First-principles data

formula, symmetry, functional, result
Sr2Sb2O2Se3, C2/m, DFT (r2SCAN), Sb 5s PDOS per atom integrated over occupied states 1.7; mean energy of the filled antimony 5s states measured from the valence band edge -8.27 eV; Sb 5p PDOS per atom integrated over occupied states 1.9; mean energy of the filled antimony 5p states measured from the valence band edge -4.29 eV; O 2p PDOS per atom integrated over occupied states 5.2; mean energy of the filled oxygen 2p states measured from the valence band edge -4.01 eV
C14H14CoN2O4, P-1, r²SCAN+rVV10, C 2p PDOS per atom integrated over occupied states 2.6; mean energy of the filled carbon 2p states measured from the valence band edge -6.06 eV; O 2p PDOS per atom integrated over occupied states 4.7; mean energy of the filled oxygen 2p states measured from the valence band edge -4.43 eV
CaLa2Mg3, P4/mmm, DFT (r2SCAN), La 5d PDOS per atom integrated over occupied states 2.8; occupied La 5d band centre relative to E_F -1.12 eV; La 4f PDOS per atom integrated over occupied states 0.1; occupied La 4f band centre relative to E_F -0.62 eV
CaScIn2, P4/mmm, DFT (r2SCAN), Sc 3d PDOS per atom integrated over occupied states 1.9; occupied Sc 3d band centre relative to E_F -1.62 eV; In 5s PDOS per atom integrated over occupied states 1.4; occupied In 5s band centre relative to E_F -5.66 eV; In 5p PDOS per atom integrated over occupied states 2.6; occupied In 5p band centre relative to E_F -2.16 eV
MgAg6Al, P-6m2, DFT (r2SCAN), Ag 4d PDOS per atom integrated over occupied states 9.8; occupied Ag 4d band centre relative to E_F -5.26 eV; Al 3p PDOS per atom integrated over occupied states 2.8; occupied Al 3p band centre relative to E_F -3.35 eV
Y2Ru5GeB2, P4/mbm, DFT (r2SCAN), Y 4d PDOS per atom integrated over occupied states 2.1; occupied Y 4d band centre relative to E_F -2.57 eV; Ru 4d PDOS per atom integrated over occupied states 7.3; occupied Ru 4d band centre relative to E_F -2.19 eV; Ge 4s PDOS per atom integrated over occupied states 1.3; occupied Ge 4s band centre relative to E_F -9.31 eV
C19H13CoNO5, C2/c, r²SCAN+rVV10, N 2p PDOS per atom integrated over occupied states 2.2; mean energy of the filled nitrogen 2p states measured from the valence band edge -7.85 eV; H 1s PDOS per atom integrated over occupied states 0.7; mean energy of the filled hydrogen 1s states measured from the valence band edge -7.11 eV; Co 3d PDOS per atom integrated over occupied states 7.2; mean energy of the filled cobalt 3d states measured from the valence band edge -1.85 eV
Cs5Sb8, P21/c, r²SCAN+rVV10, Cs 5p PDOS per atom integrated over occupied states 6.0; mean energy of the filled cesium 5p states measured from the valence band edge -9.56 eV; Sb 5s PDOS per atom integrated over occupied states 1.7; mean energy of the filled antimony 5s states measured from the valence band edge -8.96 eV; Sb 5p PDOS per atom integrated over occupied states 3.6; mean energy of the filled antimony 5p states measured from the valence band edge -2.24 eV